First-principles data

Q: What does DFT-LDA give for Sc<sub>6</sub>In<sub>3</sub>PN<sub>2</sub> (C2/m) (remark: doubtful: it includes the strain energy of another functional's geometry)?
A: The mixing enthalpy with respect to R-3m Sc<sub>2</sub>InN and R-3m Sc<sub>2</sub>InP is 30.76 meV/atom.